| compound | space group | theory | remark | formation energy [eV/atom] |
|---|---|---|---|---|
| Sr$_{6}$Ga$_{2}$O | Fm$\bar{3}$m, #225 | MACE-MPA-0 (machine-learned potential) | - | -0.71 |
| Na$_{2}$SrSiSe$_{4}$ | I$\bar{4}$2m, #121 | r²SCAN | - | -1.33 |
| InAuSn | I4/mmm, #139 | OFR2 | doubtful: it includes the strain energy of another functional's geometry | -0.06 |
| Pb$_{8}$S$_{3}$O$_{2}$SeTe$_{2}$ | Pmm2, #25 | r²SCAN | doubtful: it includes the strain energy of another functional's geometry | -0.61 |
| VRu$_{3}$ | Imm2, #44 | PET-OMat-S (machine-learned potential) | - | -0.12 |
| SnGaBa$_{2}$P | P2$_{1}$/m, monoclinic | GGA-PBEsol | - | -0.79 |
| AgCd2InSe4 | Cm | vdW-DF-C09 | - | -0.41 |
| CaUSi$_{4}$ | Cm, #8 | SevenNet-0 (machine-learned potential) | not the ground state | -0.35 |
| Hf$_{2}$TiGe$_{2}$ | P4/mbm, #127 | optB88-vdW | doubtful: it includes the strain energy of another functional's geometry | -0.62 |
| Hf$_{2}$Nb$_{3}$AlN$_{6}$ | Amm2, #38 | HSE | - | -1.23 |
| TiNiAl4 | P-1 | SevenNet-0 (machine-learned potential) | - | -0.44 |
| GePt$_{2}$S$_{4}$Se$_{2}$ | P3m1, #156 | LDA | doubtful: it includes the strain energy of another functional's geometry | -0.39 |
| Pd$_{4}$PtSe | C2/m, #12 | GGA-PBEsol | - | -0.07 |
| Ga$_{3}$Al$_{2}$P$_{2}$Sb$_{3}$ | I$\bar{4}$m2, #119 | r²SCAN | - | -0.32 |
| Ba$_{2}$Y$_{2}$O$_{4}$IBr | P4mm, #99 | r²SCAN | - | -3.11 |
| AlAsS$_{4}$ | I$\bar{4}$, #82 | GGA-PBEsol | - | -0.42 |
| Sr$_{8}$Ir$_{4}$CoPd$_{3}$ | R3m, #160 | LDA | doubtful: it includes the strain energy of another functional's geometry | -0.16 |
| CoPt2Ni8 | C2/m | SevenNet-0 (machine-learned potential) | - | 0.00 |
| Hf$_{2}$Ga$_{2}$C | R$\bar{3}$m, #166 | rMS-RPBEl | - | -0.59 |
| In$_{3}$Te$_{4}$ | C2/m, #12 | r²SCAN | doubtful: it includes the strain energy of another functional's geometry | -0.36 |
| La$_{2}$PAs | P4/mmm, #123 | r²SCAN | - | -1.84 |
| Ta8Ni | I4/mmm | MACE-MPA-0 (machine-learned potential) | - | -0.03 |
| Ca$_{4}$N$_{2}$BrI | R$\bar{3}$m, #166 | r²SCAN | - | -1.57 |
| trifluorobromomethane (CBrF$_{3}$) | Cmc2$_{1}$, #36 | r2SCAN+D3(BJ) | - | -1.45 |
| WMo$_{7}$ | Fm$\bar{3}$m, #225 | r²SCAN | - | 0.49 |
| Ag$_{6}$Sn | R$\bar{3}$m, #166 | GGA-PBEsol | - | 0.00 |
| AgCu$_{2}$GaTe$_{4}$ | I$\bar{4}$2m, #121 | WC | doubtful: it includes the strain energy of another functional's geometry | -0.11 |
| HfFeBC | P4/nmm, #129 | GGA-PBEsol | not the ground state | -0.63 |
| Li$_{5}$AgSe$_{4}$ | C2/m, #12 | HSE | doubtful: it includes the strain energy of another functional's geometry | -0.93 |
| TaNbW4 | C2/m | N12 | doubtful: it includes the strain energy of another functional's geometry | -0.09 |
| BeRuSi | I4mm | GGA-PBEsol | - | -0.62 |
| Nb$_{4}$GaS$_{8}$ | F$\bar{4}$3m, #216 | r²SCAN | - | -1.21 |